Task: estimate the WC result for SrIr3In2 [P6/mmm].
Answer: calculated band gap E<sub>g</sub> 0.00 eV

Task: estimate the HSE06 result for CuMn2Se4 [Fd-3m] (spins parallel).
Answer: calculated band gap E<sub>g</sub> 0.00 eV

Q: What does PBEsol give for D019 Fe<sub>3</sub>Ge (-1.2% biaxial strain in the (0001) plane)?
A: The calculated band gap E<sub>g</sub> is 0.00 eV.

Task: estimate the OFR2 result for 2H-tantalum diselenide (-1% uniaxial strain along [11-20]).
Answer: calculated band gap E<sub>g</sub> 0.00 eV
As measured, unstrained TaSe2 (2H, P63/mmc) has a band gap of 0 eV (a metal, no gap).

Task: estimate the r²SCAN+rVV10 result for Cr2Te2BrI [Pmm2] (spins ferromagnetic).
Answer: calculated band gap E<sub>g</sub> 0.00 eV

Q: What does r2SCAN give for tungsten bronze K<sub>2</sub>LaNb<sub>5</sub>O<sub>15</sub> (-1.2% biaxial strain in the (001) plane)?
A: The calculated band gap E<sub>g</sub> is 2.40 eV.

Q: What does vdW-DF-cx give for Cu<sub>2</sub>ZnSnS<sub>2</sub>Se<sub>2</sub> [P1] (P1 order with 50% unlike pairs)?
A: The calculated band gap E<sub>g</sub> is 0.00 eV.

Task: estimate the WC result for chromium antimonate [Cmmm].
Answer: calculated band gap E<sub>g</sub> 0.00 eV